Calculated properties

CuAl2Si2O7F2 (#62) was studied in r2SCAN shifted to the HSE06 gap, where its direct absorption onset at α = 1 μm⁻¹ equals 4.68 eV, its computed absorption onset relative to the band gap equals 0.03 eV, its direct absorption onset at α = 10 μm⁻¹ equals 4.72 eV, its coefficient of direct absorption for 589 nm light equals 0.00 per μm and its η_max of an ideal 0.5 μm thick solar cell (direct transitions only) equals 0.0 %.
Within r2SCAN+U+rVV10 shifted to the HSE06 gap, Sr2NiBr6 (#14) is found to have a direct absorption onset at α = 1 μm⁻¹ of 3.74 eV, a computed absorption onset relative to the band gap of 0.03 eV, a direct absorption onset at α = 10 μm⁻¹ of 4.09 eV, a coefficient of direct absorption for 589 nm light of 0.00 per μm and a η_max of an ideal 0.5 μm thick solar cell (direct transitions only) of 0.4 %.
Sr3TeO6 (#14) was studied in r2SCAN shifted to the HSE06 gap, where its direct absorption onset at α = 1 μm⁻¹ equals 5.78 eV, its computed absorption onset relative to the band gap equals 0.63 eV, its direct absorption onset at α = 10 μm⁻¹ equals 6.13 eV, its coefficient of direct absorption for 589 nm light equals 0.00 per μm and its η_max of an ideal 0.5 μm thick solar cell (direct transitions only) equals 0.0 %.
CmAt3 (#148) was studied in r2SCAN+rVV10 shifted to the HSE06 gap, where its direct absorption onset at α = 1 μm⁻¹ equals 3.72 eV, its computed absorption onset relative to the band gap equals 0.46 eV, its direct absorption onset at α = 10 μm⁻¹ equals 3.89 eV, its coefficient of direct absorption for 589 nm light equals 0.00 per μm and its η_max of an ideal 0.5 μm thick solar cell (direct transitions only) equals 0.5 %.
LaH2Br (R-3m) was studied in r2SCAN+rVV10 shifted to the HSE06 gap, where its direct absorption onset at α = 1 μm⁻¹ equals 3.50 eV, its computed absorption onset relative to the band gap equals 0.35 eV, its direct absorption onset at α = 10 μm⁻¹ equals 3.52 eV, its coefficient of direct absorption for 589 nm light equals 0.00 per μm and its η_max of an ideal 0.5 μm thick solar cell (direct transitions only) equals 1.1 %.
TbEr(PO4)2 (#119) was studied in r2SCAN shifted to the HSE06 gap (remark: 4f levels left out), where its direct absorption onset at α = 1 μm⁻¹ equals 8.17 eV, its computed absorption onset relative to the band gap equals 0.15 eV, its direct absorption onset at α = 10 μm⁻¹ equals 8.35 eV, its coefficient of direct absorption for 589 nm light equals 0.00 per μm and its η_max of an ideal 0.5 μm thick solar cell (direct transitions only) equals 0.0 %.
Fr2PtH4 (#139) was studied in r2SCAN shifted to the HSE06 gap+SOC, where its direct absorption onset at α = 1 μm⁻¹ equals 3.09 eV, its computed absorption onset relative to the band gap equals 0.15 eV, its direct absorption onset at α = 10 μm⁻¹ equals 4.11 eV, its coefficient of direct absorption for 589 nm light equals 0.00 per μm and its η_max of an ideal 0.5 μm thick solar cell (direct transitions only) equals 3.2 %.
Within r2SCAN shifted to the HSE06 gap, CsNaZnH4 (#11) is found to have a direct absorption onset at α = 1 μm⁻¹ of 5.22 eV, a computed absorption onset relative to the band gap of 0.20 eV, a direct absorption onset at α = 10 μm⁻¹ of 5.39 eV, a coefficient of direct absorption for 589 nm light of 0.00 per μm and a η_max of an ideal 0.5 μm thick solar cell (direct transitions only) of 0.0 %.
LuAg3Cl6 (#148) was studied in r2SCAN+rVV10 shifted to the HSE06 gap, where its direct absorption onset at α = 1 μm⁻¹ equals 4.79 eV, its computed absorption onset relative to the band gap equals 0.44 eV, its direct absorption onset at α = 10 μm⁻¹ equals 5.46 eV, its coefficient of direct absorption for 589 nm light equals 0.00 per μm and its η_max of an ideal 0.5 μm thick solar cell (direct transitions only) equals 0.0 %.
Within r2SCAN shifted to the HSE06 gap, ThZr2F12 (C2/m) is found to have a direct absorption onset at α = 1 μm⁻¹ of 8.39 eV, a computed absorption onset relative to the band gap of 0.29 eV, a direct absorption onset at α = 10 μm⁻¹ of 8.69 eV, a coefficient of direct absorption for 589 nm light of 0.00 per μm and a η_max of an ideal 0.5 μm thick solar cell (direct transitions only) of 0.0 %.
Within r2SCAN shifted to the HSE06 gap, Sb2O(SO4)(TeO3) (#2) is found to have a direct absorption onset at α = 1 μm⁻¹ of 4.88 eV, a computed absorption onset relative to the band gap of 0.22 eV, a direct absorption onset at α = 10 μm⁻¹ of 4.98 eV, a coefficient of direct absorption for 589 nm light of 0.00 per μm and a η_max of an ideal 0.5 μm thick solar cell (direct transitions only) of 0.0 %.
Within r2SCAN+rVV10 shifted to the HSE06 gap, RbNa2PmI6 (#146) (remark: 4f levels left out) is found to have a direct absorption onset at α = 1 μm⁻¹ of 4.40 eV, a computed absorption onset relative to the band gap of 0.03 eV, a direct absorption onset at α = 10 μm⁻¹ of 4.42 eV, a coefficient of direct absorption for 589 nm light of 0.00 per μm and a η_max of an ideal 0.5 μm thick solar cell (direct transitions only) of 0.0 %.